Simulation summary

vanadium(IV) oxide (Pnma)
functional: PBE+D2
remark: doubtful: it includes the strain energy of another functional's geometry
ΔH_f: -2.4 eV/atom
experiment: VO2 (alpha, monoclinic, P21/c): formation enthalpy = -717.6 kJ/mol (298 K)

ordered InSb0.875As0.125 (Fmm2)
functional: PET-OMat-S (machine-learned potential)
ΔH_f: -0.1 eV/atom

AZTS (Pmn21)
functional: GGA-PBEsol
ΔH_f: -0.4 eV/atom

LaYTi2Se6 (Fm-3m)
functional: SevenNet-0 (machine-learned potential)
ΔH_f: -1.2 eV/atom

Cu4MnF7 (F-43m)
functional: PBE+U
ΔH_f: -1.8 eV/atom

Mg2WGeO6 (R3)
functional: r²SCAN
remark: doubtful: it includes the strain energy of another functional's geometry
ΔH_f: -2.3 eV/atom

CuNbO3 (C2/m)
functional: GGA-PBE
ΔH_f: -1.9 eV/atom

Cs2PbSnBr5Cl (Amm2)
functional: GGA-PBE
remark: doubtful: it includes the strain energy of another functional's geometry
ΔH_f: -1.4 eV/atom

TiMo2TaS8 (P3m1)
functional: PBE+D3(BJ)
ΔH_f: -1.1 eV/atom

ordered GaSe0.75S0.25 (P3m1)
functional: r²SCAN
remark: doubtful: it includes the strain energy of another functional's geometry
ΔH_f: -0.7 eV/atom

Ge2ZrSnO6 (P4/mmm)
functional: GGA-PBE
ΔH_f: -1.5 eV/atom

NaZnP (P63mc)
functional: BLYP
ΔH_f: -0.5 eV/atom

Gd6Ni13Cd4 (Im-3m)
functional: PBE+U
ΔH_f: -0.3 eV/atom

CuZr (Pm-3m)
functional: MACE-MPA-0 (machine-learned potential)
ΔH_f: -0.1 eV/atom

Sr3Hf2TaO9 (P4/mmm)
functional: MACE-MPA-0 (machine-learned potential)
ΔH_f: -3.4 eV/atom

CuMnRh2F12 (P-1)
functional: r²SCAN
remark: not the ground state; doubtful: it includes the strain energy of another functional's geometry
ΔH_f: -2.0 eV/atom